Calculated properties

The Ge_Y-Ge_Y complex in cubic Y2O3 (space group Ia-3, cubic) (charge -1, spin 1/2, on the Y site with 6 O at a mean 2.28 Å and the Y site with 6 O at a mean 2.28 Å, about C1 symmetry, nucleus: O with 1 Ge at 1.87 Å and 3 Y at 2.36 to 2.45 Å, 1.87 Å from the atom with the most spin) was studied in HSE (remark: this charge is never the stable one), where its ¹⁷O HFC principal value A_ii (lowest in magnitude) equals -56.0 MHz, its ¹⁷O A-tensor eigenvalue of intermediate magnitude equals -56.3 MHz, its oxygen-17 hyperfine interaction tensor eigenvalue farthest from zero equals -108 MHz and its core contribution to the ¹⁷O Fermi contact term equals 13.3 MHz.

Within PBEsol on rescaled r2SCAN geometries, interstitial F (F_i) diffusion in MoN (space group Pnma, orthorhombic) (remark: not checked against measurements; the small cell strains the saddle, raising its energy) is found to have an E_m along [010] (no ZPE) of 1.77 eV and a ZPE-corrected migration barrier in the [010] direction (ZPE from r2SCAN) of 1.75 eV.

Within r2SCAN on PBEsol geometries, a random distribution of interstitial nitrogen in IrAl (space group Pm-3m, cubic) (11.8 for every 100 sites of the host lattice, starting from the site picked by a density functional theory search) (remark: the interstitials may not be on their most stable site; many interstitials left their starting site; not fully relaxed) is found to have an energy shift per interstitial if initialised instead on the learned-potential site of -0.05 eV.

Be/Ti co-doped zinc-blende GaN (4.17% Be and 4.17% Ti, as fractions of cation sites) (zero stress, one Ga44Be2Ti2N48 special quasirandom structure (SQS)) was studied in HSE06 on r2SCAN+rVV10 geometries (remark: this method missed its lab check), where its calculated E_g (counting any defect levels) equals 3.2 eV.

Al(CH3)2 adsorbed on an Al3Sc(111) surface terminated by aluminum and scandium and already carrying 3.0 cyclopentadienyl ligands per square nanometer (in-plane cell area 2.03 nm²) was studied in rev-vdW-DF2 (remark: the surface itself rearranges; may include a further rebuilding of the surface), where its shortest bond from adsorbate Al to surface Al equals 2.73 Å, its nearest surface Sc distance from adsorbate Al equals 2.77 Å, its nearest surface Sc distance from adsorbate C equals 2.67 Å, its longest Al-C bond length in the adsorbate equals 2.03 Å and its longest C-H bond length in the adsorbate equals 1.11 Å.

Within PBEsol (partly with r2SCAN force constants) + T-matrix and Boltzmann transport, H_N in β-Si3N4 (Wyckoff 2c N site on the threefold axis, charge state -2, H displaced off the site like an interstitial next to a vacancy, without free-carrier scattering, defect density 1×10^20 cm^-3) (remark: the same calculation in r2SCAN missed its lab check on dopants that give free carriers; this method makes the pure crystal's conductivity far too high; rough, as an atom is too loosely held to be harmonic) is found to have a mean inverse phonon lifetime at 2 THz from the defect mass difference alone of 0.031 ns⁻¹, a mean inverse phonon lifetime at 3 THz from the defect mass difference alone of 0.19 ns⁻¹, a mean inverse phonon lifetime at 4 THz from the defect mass difference alone of 0.36 ns⁻¹, a mean inverse phonon lifetime at 6 THz from the defect mass difference alone of 2.2 ns⁻¹, a mean inverse phonon lifetime at 8 THz from the defect mass difference alone of 11 ns⁻¹ and a mean inverse phonon lifetime at 12 THz from the defect mass difference alone of 25 ns⁻¹.

the reactant complex of the gas-phase ligand exchange Sb(N(CH3)2)3 + BH3 → SbH(N(CH3)2)2 + BH2N(CH3)2 (singlet state) was studied in ωB97X-D3(BJ), where its distance between the B and N atoms that become bonded in the reaction equals 1.62 Å and its MBO(B–N) for the bond formed during the reaction equals 0.70.

A Ga atom (bonded to 4 O at 1.82 to 1.90 Å) in non-crystalline Ga-Zn oxide of metal composition Ga:Zn = 5:1 (sample 6, generated by quenching, no defect introduced) was studied in HSE06 on r2SCAN geometries (remark: such values missed their lab check; a learned potential made the glass), where its ⁷¹Ga quadrupole coupling constant (C_Q) equals -13.9 MHz.

The reaction O-H* + (O)2GaMe* → (O)3Ga* + CH4 (later ligand exchange; following O-H* + GaMe3 → O-GaMe2* + CH4 and then O-H* + O-GaMe2* → (O)2GaMe* + CH4; the grafted Ga is bonded to two O and one OH of the surface) on hydroxylated α-phase Al2O3(0001) at 15.3 bridging OH per nm² (in-plane supercell area of 1.37 nm²) was studied in transition-state theory on rev-vdW-DF2//r2SCAN+rVV10 (remark: r2SCAN+rVV10 missed its lab check on barriers), where its decadic logarithm of the unimolecular rate constant in s⁻¹ for barrier crossing at 100 °C equals -6.5, its decadic logarithm of the unimolecular rate constant in s⁻¹ for barrier crossing at 200 °C equals -2.4, its decadic logarithm of the unimolecular rate constant in s⁻¹ for barrier crossing at 300 °C equals 0.3 and its decadic logarithm of the unimolecular rate constant in s⁻¹ for barrier crossing at 400 °C equals 2.2.

Within DD-PBE0 on HSE06 geometries, the Zn_Al-Zn_Al complex in w-AlN (charge +1, spin 3/2, about Cs symmetry, nucleus: Al with 4 N at 1.87 to 1.91 Å, 1.91 Å from the atom with the most spin, mean of 2 alike, the higher in isotropic coupling's size of 2 such) is found to have an e²qQ/h of ²⁷Al of 5.41 MHz and a spin-up minus spin-down electron count in the atom's Voronoi cell of -0.003 electrons.

Within r²SCAN, AlAs (space group F-43m, cubic) (under uniaxial strain perpendicular to (111), in-plane lattice parameters fixed) is found to have a longitudinal stiffness coefficient in the linear elastic regime of 154 GPa.

interstitial H near the interface of HfO2 on Ge(001) (2.3 Å into the Ge from interface 2, the lower (001) face of Ge against HfO2, bonded to 2 Ge at charge +1, bonded to 1 Ge at charge -1) was studied in r²SCAN (remark: one site in one model; a metastable level in HSE06; the same calculation in HSE06 missed its lab check), where its (+1/0) charge transition level above the Ge VBM equals 0.20 eV.